DFT results

CuAl2PN4 in I-4
functional: DFT-r2SCAN
atomic volume: 9.9 Å^3/atom